Calculated properties

formula	space group	case	theory	calculated width of the largest electronic gap close to E$_{F}$ [eV]	calculated E$_{LUMO}$ − E$_{HOMO}$ [eV]
KLaTi$_{2}$O$_{6}$	P4/mmm, tetragonal	$\mathrm{V_{K}}^{×}$ defect, 40-atom cell	vdW-DF	2.059	0.000
PbAl$_{2}$SnO$_{6}$	R3, rhombohedral	$\mathrm{V_{Sn}}^{×}$ defect, 40-atom cell	HSE06@PBE	1.035	0.860